Calculated properties

[PBE+D3(BJ)] Bi2O2BrCl (Imma): calculated band gap Eg = 2.3 eV